* Al3InSb3N (No. 160): PBE density 4.757 g/cm³, mean distance to the nearest neighbour 2.291 Å, lattice constant a 8.253 Å, lattice constant c 10.21 Å, mean distance from In to its nearest neighbour 2.432 Å, mean distance from Al to its nearest neighbour 1.969 Å
* InAlO3 (No. 155): PBEsol density 5.951 g/cm³, mean distance to the nearest neighbour 1.973 Å, lattice constant a 5.192 Å, lattice constant c 13.61 Å, mean distance from Al to its 6 nearest neighbours 1.954 Å
* Pb3Sn3S3TeSe2 (No. 8): PBEsol density 7.046 g/cm³, mean distance to the nearest neighbour 2.897 Å, lattice constant a 7.321 Å, lattice constant b 12.70 Å, lattice constant c 7.320 Å, β of the conventional cell 109.7 °
* YGaO3 (R-3c): PBE density 6.038 g/cm³, mean distance to the nearest neighbour 2.039 Å, lattice constant a 5.492 Å, lattice constant c 13.05 Å, mean distance from Ga to its 6 nearest neighbours 1.994 Å
* Ni3SnPbS2 (No. 166): PBE density 7.609 g/cm³, mean distance to the nearest neighbour 2.366 Å, lattice constant a 5.527 Å, lattice constant c 14.01 Å, mean distance from Pb to its 6 nearest neighbours 2.828 Å, mean distance from Sn to its 6 nearest neighbours 2.764 Å
* ordered Cd0.5Mg0.125Zn0.375Te (No. 119): PBEsol density 5.588 g/cm³, mean distance to the nearest neighbour 2.685 Å, lattice constant a 8.919 Å, lattice constant c 12.63 Å, mean distance from Zn to its 4 nearest neighbours 2.651 Å, mean distance from Mg to its 4 nearest neighbours 2.756 Å
* Sb4SeS3I4 (No. 6): PBE+D3(BJ) density 5.523 g/cm³, mean distance to the nearest neighbour 2.738 Å, lattice constant a 8.490 Å, lattice constant b 4.069 Å, lattice constant c 10.18 Å, β of the conventional cell 90.64 °
* TiTaO4 (Pmn21): PBEsol density 7.306 g/cm³, mean distance to the nearest neighbour 1.969 Å, lattice constant a 2.967 Å, lattice constant b 9.487 Å, lattice constant c 4.729 Å, mean distance from Ta to its 6 nearest neighbours 2.022 Å